compound & space group & system & theory & mean density of states in a window of roughly ±0.4 eV centred on EF [states/eV per atom] \\
\hline
CuAl₄ & Immm & neutral aluminum vacancy (V_Al) (next to 11 Al and 1 Cu), 35-atom supercell & optB88-vdW & 0.380 \\
InGaPSb & P3m1 & - & DFT (PBEsol) & 0.183 \\
CuBiOTe & P4/nmm & - & DFT (PBEsol) & 0.125 \\
β-LiPb & Pm-3m & neutral Li vacancy, 32-atom cell & PBE+D3(BJ) & 0.352 \\